Simulation summary

Task: estimate the scalar-relativistic r2SCAN result for an isolated neutral K–Y atom pair (lowest electronic state found, positive if the Y end is positive).
Answer: dipole moment at a separation of 0.25 Å 3.43 D, dipole moment at a separation of 0.3 Å 2.67 D, dipole moment at a separation of 0.35 Å 0.00 D, dipole moment at a separation of 0.4 Å 0.30 D, dipole moment at a separation of 0.45 Å 0.18 D and dipole moment at a separation of 0.5 Å 0.18 D

Q: What does scalar-relativistic r2SCAN give for an isolated neutral Ga–Lu atom pair (lowest electronic state found, positive if the Lu end is positive)?
A: The dipole moment at a separation of 0.8 Å is 3.97 D, the dipole moment at a separation of 0.9 Å is 5.09 D, the dipole moment at a separation of 1 Å is 6.17 D, the dipole moment at a separation of 1.1 Å is 6.33 D, the dipole moment at a separation of 1.2 Å is 6.38 D and the dipole moment at a separation of 1.3 Å is 6.38 D.

Q: What does ωB97X-D3(BJ) give for gaseous cyclo[OSiH2OSiH2]?
A: The permanent dipole moment is 0.00 D.

Q: What does ωB97M-V without VV10//ωB97X-D3(BJ) give for gaseous SiF3(NEt2) (name: (diethylamino)trifluorosilane)?
A: The total dipole moment is 3.12 D.

Q: What does PBE0-D3(BJ) give for gaseous AsI2?
A: The total dipole moment is 0.77 D, the orbital energy of the HOMO is -6.39 eV, the calculated frontier orbital energy gap is 2.87 eV, the ZPE is 3.4 kJ/mol, the standard molar entropy at 298 K is 337 J/(mol K) and the calculated harmonic wavenumber of the strongest IR absorption band is 247 cm-1.

Task: estimate the PBE0-D3(BJ) result for gaseous TaH4.
Answer: total dipole moment 0.00 D, orbital energy of the HOMO -5.73 eV, calculated frontier orbital energy gap 2.76 eV, ZPE 61.3 kJ/mol, standard molar entropy at 298 K 252 J/(mol K) and calculated harmonic wavenumber of the strongest IR absorption band 1858 cm-1

Task: estimate the scalar-relativistic r2SCAN result for an isolated neutral Mg–Ag atom pair (lowest electronic state found, positive if the Ag end is positive).
Answer: dipole moment at a separation of 0.2 Å -1.17 D, dipole moment at a separation of 0.25 Å -2.05 D, dipole moment at a separation of 0.3 Å -2.79 D, dipole moment at a separation of 0.35 Å -3.52 D, dipole moment at a separation of 0.4 Å -0.01 D and dipole moment at a separation of 0.45 Å 0.48 D

Task: estimate the ωB97M-V without VV10//ωB97X-D3(BJ) result for gaseous SnBr (name: tin monobromide).
Answer: total dipole moment 2.48 D

Task: estimate the ωB97M-V without VV10//ωB97X-D3(BJ) result for gaseous WF2(OH) (name: difluoro(hydroxo)tungsten) (remark: a ground state's spin is unsure).
Answer: total dipole moment 1.98 D

Q: What does scalar-relativistic r2SCAN give for an isolated neutral Ni–Br atom pair (lowest electronic state found, positive if the Br end is positive)?
A: The dipole moment at a separation of 2 Å is -3.52 D.

Q: What does PBE0-D3(BJ) give for gaseous TeMe(CF3)?
A: The total dipole moment is 2.32 D, the orbital energy of the HOMO is -6.56 eV, the calculated frontier orbital energy gap is 5.20 eV, the ZPE is 132.7 kJ/mol, the standard molar entropy at 298 K is 367 J/(mol K) and the calculated harmonic wavenumber of the strongest IR absorption band is 1114 cm-1.

Q: What does ωB97M-V without VV10//ωB97X-D3(BJ) give for gaseous BCl(NMe2) (name: chloro(dimethylamido)boron)?
A: The total dipole moment is 2.90 D.

Q: What does scalar-relativistic r2SCAN give for an isolated pair of neutral Cr and Ba atoms (lowest electronic state found, positive if the Ba end is positive)?
A: The dipole moment at a separation of 0.7 Å is 0.97 D, the dipole moment at a separation of 0.8 Å is 2.34 D, the dipole moment at a separation of 0.9 Å is 2.12 D, the dipole moment at a separation of 1 Å is 2.26 D, the dipole moment at a separation of 1.1 Å is 1.99 D and the dipole moment at a separation of 1.2 Å is 0.69 D.

Q: What does scalar-relativistic r2SCAN give for an isolated neutral Zn–Ru atom pair (lowest electronic state found, positive if the Ru end is positive)?
A: The dipole moment at a separation of 2.2 Å is 0.20 D and the dipole moment at a separation of 2.4 Å is 0.05 D.

Task: estimate the scalar-relativistic r2SCAN result for an isolated neutral Na–La atom pair (lowest electronic state found, positive if the La end is positive).
Answer: dipole moment at a separation of 1.1 Å 3.70 D, dipole moment at a separation of 1.2 Å 3.02 D, dipole moment at a separation of 1.3 Å 2.77 D, dipole moment at a separation of 1.4 Å 2.69 D, dipole moment at a separation of 1.5 Å 1.67 D and dipole moment at a separation of 1.6 Å 1.50 D

Task: estimate the ωB97M-V without VV10//ωB97X-D3(BJ) result for gaseous SbMe3 (name: trimethylantimony).
Answer: total dipole moment 0.58 D

Q: What does ωB97M-V without VV10//ωB97X-D3(BJ) give for gaseous ZnEt(OMe) (name: ethyl(methoxo)zinc)?
A: The total dipole moment is 1.68 D.

Task: estimate the scalar-relativistic r2SCAN result for an isolated neutral Ne–Zn atom pair (lowest electronic state found, positive if the Zn end is positive).
Answer: dipole moment at a separation of 1.6 Å -3.03 D, dipole moment at a separation of 1.8 Å -2.38 D, dipole moment at a separation of 2 Å -1.78 D, dipole moment at a separation of 2.2 Å -1.28 D, dipole moment at a separation of 2.4 Å -0.89 D and dipole moment at a separation of 2.6 Å -0.60 D

Task: estimate the ωB97M-V without VV10//ωB97X-D3(BJ) result for gaseous RuCl2(CO)4 (name: tetracarbonyldichlororuthenium).
Answer: total dipole moment 5.54 D

Q: What does PBE0-D3(BJ) give for gaseous BF?
A: The total dipole moment is 1.00 D, the orbital energy of the HOMO is -8.03 eV, the calculated frontier orbital energy gap is 6.93 eV, the ZPE is 8.5 kJ/mol, the standard molar entropy at 298 K is 200 J/(mol K) and the calculated harmonic wavenumber of the strongest IR absorption band is 1421 cm-1.

Q: What does PBE0-D3(BJ) give for gaseous PCl5?
A: The total dipole moment is 0.00 D, the orbital energy of the HOMO is -8.65 eV, the calculated frontier orbital energy gap is 5.28 eV, the ZPE is 23.2 kJ/mol, the standard molar entropy at 298 K is 364 J/(mol K) and the calculated harmonic wavenumber of the strongest IR absorption band is 588 cm-1.

Q: What does ωB97M-V without VV10//ωB97X-D3(BJ) give for gaseous NFBr2 (name: dibromofluoroamine)?
A: The total dipole moment is 1.08 D and the isotropic static electronic polarizability is 8.67 Å3.

Q: What does ωB97X-D3(BJ) give for gaseous SiH2ClOCH3?
A: The permanent dipole moment is 1.58 D.

Q: What does scalar-relativistic r2SCAN give for an isolated pair of neutral Ag and Lu atoms (lowest electronic state found, positive if the Lu end is positive)?
A: The dipole moment at a separation of 1.5 Å is 2.55 D, the dipole moment at a separation of 1.6 Å is 2.76 D, the dipole moment at a separation of 1.8 Å is 1.25 D, the dipole moment at a separation of 2 Å is 1.28 D, the dipole moment at a separation of 2.2 Å is 1.31 D and the dipole moment at a separation of 2.4 Å is 1.48 D.

Task: estimate the PBE0-D3(BJ) result for gaseous SnF4(PMe3).
Answer: total dipole moment 9.22 D, orbital energy of the HOMO -8.48 eV, calculated frontier orbital energy gap 6.95 eV, ZPE 321.6 kJ/mol, standard molar entropy at 298 K 489 J/(mol K) and calculated harmonic wavenumber of the strongest IR absorption band 604 cm-1

Q: What does rev-vdW-DF2 give for gaseous GaCl2H, the monomer of Ga2Cl4H2 (from the crystal with space group C2/c, 2 formula units per primitive cell)?
A: The total dipole moment is 1.75 D and the lowest harmonic vibrational frequency is 131 cm-1.

Task: estimate the PBE0-D3(BJ) result for gaseous AlMe2Cl(NHMe2).
Answer: total dipole moment 5.74 D, orbital energy of the HOMO -7.10 eV, calculated frontier orbital energy gap 6.53 eV, ZPE 444.0 kJ/mol, standard molar entropy at 298 K 448 J/(mol K) and calculated harmonic wavenumber of the strongest IR absorption band 687 cm-1

Q: What does ωB97M-V without VV10//ωB97X-D3(BJ) give for gaseous GaClBr (name: bromochlorogallium)?
A: The total dipole moment is 1.75 D.

Q: What does PBE0-D3(BJ) give for gaseous [B(NH2)3]2?
A: The total dipole moment is 1.63 D, the orbital energy of the HOMO is -6.12 eV, the calculated frontier orbital energy gap is 5.71 eV, the ZPE is 445.0 kJ/mol, the standard molar entropy at 298 K is 484 J/(mol K) and the calculated harmonic wavenumber of the strongest IR absorption band is 1417 cm-1.

Q: What does ωB97M-V without VV10//ωB97X-D3(BJ) give for gaseous V(NEtMe)2 (name: bis(ethylmethylamido)vanadium)?
A: The total dipole moment is 0.04 D.

Task: estimate the ωB97M-V without VV10//ωB97X-D3(BJ) result for gaseous SrH2 (name: strontium dihydride).
Answer: total dipole moment 5.64 D

Task: estimate the PBE0-D3(BJ) result for gaseous Co(CO)2(NO)(CNMe) (CNMe: methyl isocyanide).
Answer: total dipole moment 5.73 D, orbital energy of the HOMO -6.23 eV, calculated frontier orbital energy gap 4.98 eV, ZPE 188.8 kJ/mol, standard molar entropy at 298 K 465 J/(mol K) and calculated harmonic wavenumber of the strongest IR absorption band 1897 cm-1